DFT results

1. Si(111), with one H on each top Si atom, etch step (*Si)GeHF2 + HCl(g) → *SiH + GeHClF2(g) (HCl breaking the last Ge-Si back bond), 1.15 nm² cell: r2SCAN+rVV10 length of the new Si-H bond in the product 1.50 Å